Computed values

Formula, Space group, Method, Magnetic moment per atom [μB/atom]
Ni₅AgPtFe, "P4/mmm, tetragonal", hybrid DFT (HSE06), 0.98